First-principles data

## FeB-type HfSi, neutral oxygen interstitial defect, 32-atom cell
PBEsol results
density of states within about 0.4 eV of the Fermi level: 0.319 states/eV per atom

## Ge2Si9C (P3m1), Bi substituting for Ge (next to 3 C and 1 Si), 1 in 6
GFN1-xTB (tight binding) results
remark: doubtful: the average over energy may be far from the value at the Fermi level itself, and can even change the other way
density of states within about 0.4 eV of the Fermi level: 0.128 states/eV per atom

## K (Fm-3m)
RPBE results
density of states within about 0.4 eV of the Fermi level: 0.832 states/eV per atom

## TaHfTe4 (P2/m), tellurium-site iodine (next to 1 Hf and 2 Ta), 6.25% I
optB88-vdW results
remark: doubtful: the cells may differ in a second way, such as a distortion that only some of them made, so their differences needn't come from the stated change
density of states within about 0.4 eV of the Fermi level: 0.517 states/eV per atom